Task: estimate the r2SCAN+rVV10 result for an ultrathin sheet of Co$_{2}$NiTe$_{6}$ [P$\bar{3}$1m] (2 monolayers).
Answer: cleavage energy 0.6 J m-2